Q: What does PBE+D3(BJ) give for ordered W0.5Mo0.5Se2 in P-6m2, No. 187 (under biaxial strain of -0.8% in the (0001) plane)?
A: The strain normal to the (0001) plane is 0.335 %.